Computed values

At the r2SCAN+rVV10 level, a free-standing (100) film of 8 cation layers cut from rock salt (Fm-3m) ZnO (2×2 cell, with 4 H2O taken up on each face per 36 Å² cell) (remark: this method missed its lab check) shows a surface energy per unit area (mean of both faces, relative to the crystal and free H2O at 0 K) of -0.6 J/m2 and a ΔE per adsorbed H<sub>2</sub>O with respect to the clean film (negative when adsorption is favored) of -0.927 eV.
At the HSE06 level, Sc on Si's site next to Sc on Si's site in 4H-SiC [P63mc] (4H polytype, charge -1, spin 1/2, on the quasi-cubic site of Si and the quasi-cubic site of Si, about C1 symmetry, nucleus: Sc with 4 C at 2.09 to 2.14 Å, part of the defect, 2.09 Å from the atom with the most spin) (remark: transition-metal guests' couplings missed their lab check) shows an a<sub>iso</sub>(⁴⁵Sc) of 32.2 MHz and a (A<sub>∥</sub> − a<sub>iso</sub>)/2 for the ⁴⁵Sc nucleus of 28.4 MHz.
According to PBEsol on rescaled r2SCAN geometries, the point defect Cl<sub>i</sub> in cubic V [Im-3m, no. 229] (ground-state site, Cl–V coordination number 6, chlorine uptake from HCl with H<sub>2</sub> evolution) (remark: not checked against measurements; run without spin, though r2SCAN would give the crystal moments) has a solution energy without ZPE correction of 1.64 eV and a heat of solution with the ZPE correction calculated in r2SCAN of 1.67 eV.
According to HSE06, the (In<sub>Sn</sub>–F<sub>O</sub>) defect complex in rutile SnO<sub>2</sub> [P4<sub>2</sub>/mnm, no. 136] (charge +1, spin 1/2, about Cs symmetry, nucleus: Sn with 5 O at 2.00 to 2.06 Å and 1 F at 2.17 Å, 3.91 Å from the atom with the most spin) (remark: the isotropic part lacks core polarization) has a principal ¹¹⁹Sn hyperfine coupling constant of smallest magnitude of 10.2 MHz, an A(¹¹⁹Sn) principal value (middle in magnitude) of 11.1 MHz and a principal ¹¹⁹Sn hyperfine coupling constant of largest magnitude of 11.3 MHz.
At the r2SCAN level, the (Mo<sub>W</sub>–Cl<sub>S</sub>) defect complex in 2H-WS<sub>2</sub> (2H, expt. lattice, +1 charge state) shows a mean Bader charge per atom for 3 S atoms lying 2.5 Å from the defect center of -0.65 e, a mean Bader charge per atom for 2 W atoms lying 2.6 Å from the defect center of 1.36 e, a mean Bader charge per atom for 2 W atoms lying 3.4 Å from the defect center of 1.36 e, a mean Bader charge per atom for 3 S atoms lying 3.4 Å from the defect center of -0.64 e, a mean Bader charge per atom for 2 W atoms lying 4.0 Å from the defect center of 1.37 e and a mean Bader charge per atom for 4 S atoms lying 4.1 Å from the defect center of -0.66 e.
According to rev-vdW-DF2, an ordered monolayer of the alcohol C18H38O (R-OH → RO* + ½ H2, R = octadecyl) on bare Cu(100) (4.51 molecules per nm², 2 per cell) (remark: this kind of calculation missed its lab check) has a monolayer height, measured from the uncoated surface's highest atom to the molecules' highest atom with H omitted of 19.7 Å.
According to rev-vdW-DF2, the band of the umbrella of SiH3 bonded to Si (one mode per cell) at the reacting site after the step Si2H6(g) → Si2H5* + H* (at the two atoms of one dimer (bare Si and bare Si)) on clean 2×1-reconstructed Si<sub>0.5</sub>Ge<sub>0.5</sub>(001) surface (simulation cell of 2.5 nm²) (remark: not checked against measurements; the product may have lower forms) has an IR intensity per cell from the dynamic dipole normal to the surface of 1.3 km/mol.
At the r2SCAN level, an O atom (bonded to 1 In and 3 Zn; 3.26 Å from the defect) at interstitial H (charge -1; as a hydroxyl; nearest metals Ga at 2.2 Å, Zn at 2.3 Å, In at 2.4 Å, In at 3.0 Å and In at 3.0 Å) in a-InGaZnO (In:Ga:Zn = 2:1:1) (remark: not checked against measurements; a learned potential made the glass; it may ionize in a larger cell; metals trap two of the electrons, and in HSE06 such forms are almost never as stable as charge +1; without the cell's charged background, about 0.2 eV higher per unit of positive charge; with the core hole its sign may differ) shows an O 1s binding energy shift in the initial-state approximation, relative to the O mean in the pristine film of 0.27 eV and an initial-state oxygen 1s core-electron binding energy minus that of the same atom without the defect of 0.04 eV.
According to rev-vdW-DF2, an ordered monolayer of the sulfonic acid C8H18O3S (R-SO3H → RSO3* + H*, R = octyl, H* on a surface anion) on pristine GaN(10-10) (areal density 4.06 nm⁻², 2-molecule supercell) (remark: this kind of calculation missed its lab check; such changes were mostly too negative) has a work function shift relative to the uncoated surface, from the vacuum potential step in the absence of band bending of -0.47 eV.
According to r2SCAN, an O atom (bonded to 3 In; 1.51 Å from the defect) at interstitial H (charge +1; as a hydroxyl; nearest metals In at 2.6 Å, In at 2.6 Å, Zn at 2.7 Å, In at 2.8 Å and In at 3.3 Å) in a-InGaZnO (In:Ga:Zn = 10:1:1) (remark: not checked against measurements; a learned potential made the glass; without the cell's charged background, about 0.2 eV higher per unit of positive charge; with the core hole its sign may differ) has an O 1s binding energy shift in the initial-state approximation, relative to the O mean in the pristine film of 0.14 eV and an initial-state oxygen 1s core-electron binding energy minus that of the same atom without the defect of 0.60 eV.
According to r2SCAN, an O vacancy holding one H in amorphous In-Nb oxide (In:Nb = 5:1) (Fermi level at the conduction-band minimum, relative to ½O<sub>2</sub> and ½H<sub>2</sub>) (remark: a learned potential made the glass; not checked against measurements; single trapped electrons weren't searched, and may be lower in hybrids; some of its traps are shallow in r2SCAN, and may ionise in a larger cell) has a formation energy spread (1σ) over sites at charge -1 of 0.36 eV.
According to r2SCAN, an O atom (bonded to 3 In; 3.28 Å from the defect) at an O vacancy (charge +2; the missing O was bonded to 3 In and 1 Zn; nearest metals In at 2.2 Å, In at 2.3 Å, Zn at 2.7 Å, In at 2.7 Å and In at 3.4 Å) in amorphous indium zinc oxide with an atomic In:Zn ratio of 5:1 (remark: not checked against measurements; a learned potential made the glass; without the cell's charged background, about 0.2 eV higher per unit of positive charge; with the core hole its sign may differ) has an O 1s binding energy shift in the initial-state approximation, relative to the O mean in the pristine film of -0.19 eV and an initial-state oxygen 1s core-electron binding energy minus that of the same atom without the defect of 0.04 eV.